{"compound": "anatase-phase TiO2 in which 1 Al and 1 V replace Ti atoms in a cell of 16 formula units", "system": "stress-free Pm cell, most stable ordering found, in the frame of the ideal anatase cell with a ≤ b", "method": "PBEsol on r²SCAN+rVV10 geometries", "remark": "this method missed its lab check", "optical permittivity along a": 6.77, "optical permittivity along b": 6.69, "optical permittivity along c": 6.29}
{"compound": "gas-phase dissociation BH(iPr)2 → BH(iPr) + iPr", "method": "PBE0-D3(BJ)//ωB97X-D3(BJ)", "remark": "not checked against measurements", "bond dissociation energy at 0 K [eV]": 3.97}
{"compound": "Cu (fcc) sigma-3 (111)[1-10] symmetric tilt grain boundary containing Au", "system": "one solute per 0.66 nm² of boundary area", "method": "RPBE", "remark": "the same calculation in r2SCAN missed its lab check", "segregation energy from a substitutional site in bulk Cu (negative if bound) (most stable site) [eV]": 0.01}
{"compound": "amorphous InGaZnO4 with 6.9 OH per nm²", "system": "band of the antisymmetric Si-C stretch of CH3 bonded to Si (mixed with the rock of CH3 bonded to Si; skeletal bend at Si bonded to two C, N and O; one mode per cell) at the reacting site before the step O-H* + O-SiMe2(NMe2)* → (O)2SiMe2* + HNMe2 (earlier: SiMe2(NMe2)2 binds at O-H and loses NMe2 as HNMe2), 1.2 nm² cell", "method": "DFT (PBEsol)", "remark": "one small patch, and a learned potential made the glass", "mean length of the stretching bonds [Å]": 1.860}
{"compound": "short-circuited VN(111)/Al0.86Sc0.14N(0001)/VN(111) capacitor with a wurtzite film and V-terminated electrodes", "system": "t = 8 cation layers, ordered zigzag chains of minority cations, VN (B1) strained to film, monodomain, abrupt interfaces, layers numbered along +P", "method": "r²SCAN+rVV10", "remark": "not checked against measurements", "mean cation Bader charge in cation plane 7 [e]": 2.32, "mean cation Bader charge in cation plane 8 [e]": 1.91}
{"compound": "alpha-quartz silica", "space_group": "P3221, No. 154", "system": "aluminum-on-silicon substitution neighboring a zirconium-on-silicon substitution, total magnetization (μB): 2 for q = +1, 1 for q = 0, metastable minimum for q = 0", "method": "HISS", "remark": "it has rearranged away from the named sites; the same atoms are lower as another defect; one vibration describes it poorly; from an extrapolated curve; such values missed their lab check", "Huang Rhys factor (charge +1, from the geometry of charge 0)": 82}
{"compound": "β-Si3N4(0001) with 6.0 NH2 and 6.0 NH per nm²", "system": "band of the symmetric N-H stretch of weakly hydrogen-bonded NH2 bonded to Si (one mode per cell) at the reacting site after the step N-H* + Hf(NMe2)4 → N-Hf(NMe2)3* + HNMe2, 1.5 nm² cell", "method": "DFT (PBEsol)", "remark": "not checked against measurements; the product may have lower forms", "infrared intensity (per cell, field normal to the surface) [km/mol]": 7.1}
{"compound": "gas-phase oxidative addition Cu(hfac) + H2O → CuH(hfac)(OH)", "system": "hfac: hexafluoroacetylacetonate", "method": "ωB97X-D3(BJ)", "Hirshfeld charge on the Cu in the first reactant [e]": 0.47, "O-H distance (reacting bond in the second reactant) [Å]": 0.96, "O-H Mayer bond order (reacting bond in the second reactant)": 1.00, "Hirshfeld charge on the O in the second reactant [e]": -0.33}
{"compound": "SiH3 adsorbed on Mo(110) already carrying 6.2 I adatoms per square nanometre", "system": "surface cell area 1.12 nm²", "method": "rev-vdW-DF2", "remark": "an adsorbed state may be short-lived", "net Bader charge on the adsorbate [e]": -0.34, "work function change on adsorption [eV]": 0.05, "highest harmonic wavenumber of the adsorbate [cm-1]": 2103}
{"compound": "GaP (gallium phosphide)", "system": "zinc-on-gallium substitution neighboring a phosphorus-site vacancy, charge +1, spin 1/2, about C3v symmetry, nucleus: P with 4 Ga at 2.32 to 2.39 Å, 2.32 Å from the atom with the most spin, mean of 6 alike", "method": "hybrid DFT (HSE06)", "remark": "this charge is never the stable one", "net spin on the atom (in its Voronoi cell) [electrons]": 0.013, "net p spin on the atom (in its PAW sphere) [electrons]": 0.003, "net d spin on the atom (in its PAW sphere) [electrons]": 0.002}
{"compound": "reaction Ir(MeCp)(chd)* → Ir(chd)* + (MeCp)* on Ir(211) precovered with 1.6 (MeCp) per nm²", "system": "1.82 nm² cell, chd: 1,3-cyclohexadiene", "method": "harmonic transition-state theory on optB88-vdW//rev-vdW-DF2", "remark": "the same calculation in rev-vdW-DF2 missed its lab check on clean surfaces' barriers; an adsorbate's ring lies on the surface, and has nearly left its metal; may be too fast, as any rise to the separated fragments isn't counted", "log10 of the forward rate constant in s⁻¹ (200 °C)": 10.2, "log10 of the forward rate constant in s⁻¹ (300 °C)": 10.8, "log10 of the forward rate constant in s⁻¹ (400 °C)": 11.3}
{"compound": "AlN (aluminum nitride)", "system": "hafnium-on-aluminum substitution neighboring a scandium-on-aluminum substitution, charge -1, spin 1, about Cs symmetry, nucleus: Al with 4 N at 1.84 to 1.89 Å, 3.24 Å from the atom with the most spin, mean of 2 alike", "method": "hybrid DFT (HSE06)", "remark": "the isotropic part lacks core polarization", "isotropic ²⁷Al hyperfine coupling a [MHz]": 15.4, "axial ²⁷Al hyperfine coupling b (A∥ = a + 2b) [MHz]": 0.87}